First-principles data

| Formula | Symmetry | Case | Theory | Calculated band gap [eV] | experimental value |
|---|---|---|---|---|---|
| In2 P1 Sb1 | No. 156 | ordered, space group P3m1, 38% unlike pairs | PBE+D3(BJ) | 0.00 | - |
| F2 Zn1 | No. 225 | - | HSE06+SOC | 5.60 | F2 Zn1 (P42/mnm): band gap 7.0 eV |
| Th3Pb2 | P4/mbm | - | DFT (LDA) | 0.00 | - |
| Mo1 Se8 W3 | No. 25 | (010) in-plane biaxial strain of +1.5% | HSE06@PBE | 1.20 | - |